DFT results

PBEsol predicts that MgNi6In5 (space group C2/m) has a θD^el of 311.0 K.
Stillinger-Weber (force field) gives Hg2ZnSSe2 (space group #36) a θD^el of 208.9 K.